DFT results

Crystal, Space group, Case, Theory, Density of states within about 0.4 eV of the Fermi level [states/eV per atom]
Zr2MoRh, "P4/mmm, no. 123", "W_Mo center, 1 of 8 replaced", DFT-r2SCAN, 0.766
KCd4As3, "R-3m, no. 166", "neutral As_Cd center (4-fold site), 32-atom supercell", LAK, 0.112